Ga4P3N (space group Pm-3m) / PBEsol (remark: doubtful) / electronic DOS in a window of about ±0.2 eV centered on the Fermi energy: 0.437 states/eV per atom
YAu4Ag2 (space group I4/mmm, tetragonal), (001) plane strained biaxially by +2%, remaining dimensions unchanged / PBEsol / electronic DOS in a window of about ±0.2 eV centered on the Fermi energy: 0.518 states/eV per atom / E_strained − E_unstrained: 12.10 meV per atom / average in-plane normal stress (+ tensile, − compressive): 4.987 GPa